DFT results

With r2SCAN+rVV10, we obtain for MoO2Cl2 adsorbed on a full inhibitor layer of acetic acid (bound by AcOH → C2H3O2* + H*; 3.2 per nm²) on bare C54-TiSi2(001) (1.57 nm² cell) (remark: the slab has a lower form) a minimum interatomic distance between Mo of the adsorbed molecule and Si of the substrate surface of 2.62 angstrom, a minimum interatomic distance between Cl of the adsorbed molecule and Ti of the substrate surface of 2.43 angstrom, a minimum interatomic distance between O of the adsorbed molecule and Ti of the substrate surface of 1.80 angstrom, a precursor Mo height relative to the top of the undisturbed layer (highest heavy atom) of -1.9 angstrom and a net molecular charge in the adsorbed state (Bader partitioning) of -1.16 e.